{"compound": "Ca3Ga2N4", "space_group": "C2/c", "method": "r2SCAN+rVV10", "enthalpy of formation [eV per atom]": -0.99}
{"compound": "NiSi2", "space_group": "Fm-3m", "method": "RPA on RPBE's orbitals, for r2SCAN's lowest face", "surface energy in the random phase approximation [J/m^2]": 1.29}
{"compound": "hexagonal La₃MgAlS₇", "space_group": "P6₃", "method": "HSE06", "volume [Å³ per atom]": 23.0}
{"compound": "orthorhombic La₃Pd₂Al₉", "space_group": "Immm", "method": "r2SCAN", "enthalpy of formation [eV per atom]": -0.63}
{"compound": "hexagonal Ti₆Sn₂As", "space_group": "P-62m", "method": "r2SCAN", "B_0 [GPa]": 126}
{"compound": "tetragonal CoNi₈Sn₂S₂", "space_group": "I-4m2", "method": "r2SCAN", "volume [Å³ per atom]": 13.0}
{"compound": "Ta3Nb5", "space_group": "P4/mmm", "method": "PBEsol", "G-modulus [GPa]": 45, "elastic modulus [GPa]": 126}
{"compound": "tetragonal CuAlOTe", "space_group": "P4/nmm", "method": "r2SCAN", "mass density [g/cc]": 6.15, "signed distance to the hull of all other phases (positive above) [meV per atom]": 462, "cohesive energy (E_coh) [eV per atom]": 4.23, "DOS at E_F [per eV per atom]": 0.23}